## rhombohedral ZnNi<sub>2</sub>RuSc<sub>4</sub> (No. 166)
PBEsol results
lowest zone-center optical phonon frequency (negative if imaginary): 92.91 cm^-1

## C18H10Cl2As2O4 (P21/c)
rVV10 results
remark: without LO-TO splitting
highest-frequency Γ mode without LO–TO splitting: 3240 cm^-1

## monoclinic Ta<sub>2</sub>Mg<sub>2</sub>O<sub>7</sub> (No. 12), -1.5% uniaxial strain along [100]
PBEsol results
strong optical absorption onset E<sub>onset</sub> at 10 μm⁻¹: 4.516 eV
reflectance (589 nm): 11.84 %
n(589 nm): 2.049
Im(ñ) at 589 nm: 0.000
n(193 nm): 2.432
Im(ñ) at 193 nm: 0.752

## trigonal diiron silicide (Fe<sub>2</sub>Si) (No. 164), +1% biaxial strain in the (0001) plane, other dimensions held
HSE06 results
net magnetization: 1.49 μB per atom

## TiPt2Si6 (P-3m1)
PBEsol results
enthalpy of formation: -0.42 eV per atom

## orthorhombic Sn<sub>2</sub>Co<sub>2</sub>Cu (No. 51), -0.8% biaxial strain in the (100) plane
PBEsol results
N(E) within ~0.2 eV of E<sub>F</sub>: 0.656 states/eV per atom
spin polarisation in the vicinity of the Fermi level: -17.24 %
max. atomic spin moment m<sub>s</sub>: 0.358 Bohr magnetons
strain energy per atom: 2.006 meV atom⁻¹
average in-plane stress (σ<sub>xx</sub> + σ<sub>yy</sub>)/2 (tensile > 0): -2.490 GPa

## tetragonal AlPt<sub>2</sub>Cr (No. 123)
v2-sregTM results
N(E) within ~0.4 eV of E<sub>F</sub>: 0.425 states/eV per atom
max. atomic spin moment m<sub>s</sub>: 3.360 Bohr magnetons

## tetragonal SmLiS<sub>2</sub> (No. 123)
HSE06 results
remark: doubtful
calculated band gap E<sub>g</sub>: 0.97 eV

## tetragonal Nb<sub>2</sub>BiInO<sub>8</sub> (No. 82)
mBJ results
hole effective mass m<sub>h</sub>* harmonically averaged over directions: 1.549 m₀

## rhombohedral ordered Cd<sub>0.75</sub>Zn<sub>0.25</sub>S (No. 166)
r2SCAN results
average volume per atom: 19.2 Å³/atom

## monoclinic carbon diselenide (CSe<sub>2</sub>) (No. 15)
DD-r2SCANH results
calculated band gap E<sub>g</sub>: 3.50 eV

## orthorhombic PtNiRh<sub>6</sub> (No. 65)
PBEsol results
average volume per atom: 13.4 Å³/atom

## monoclinic Al<sub>2</sub>Ni (No. 12), +1.5% biaxial strain in the (100) plane, other dimensions held
PBEsol results
N(E) within ~0.2 eV of E<sub>F</sub>: 0.423 states/eV per atom
strain energy per atom: 4.923 meV atom⁻¹
average in-plane stress (σ<sub>xx</sub> + σ<sub>yy</sub>)/2 (tensile > 0): 3.943 GPa

## monoclinic Pb<sub>2</sub>LiRbS<sub>3</sub> (No. 8)
HSE06 results
calculated direct gap E<sub>g</sub>,dir: 2.378 eV
hole effective mass m<sub>h</sub>* harmonically averaged over directions: 2.357 m₀

## dolomite (MgCaC<sub>2</sub>O<sub>6</sub>)
PBEsol results
calculated band gap E<sub>g</sub>: 5.08 eV

## Y4NiGa3 (Imm2)
r2SCAN results
average volume per atom: 23.0 Å³/atom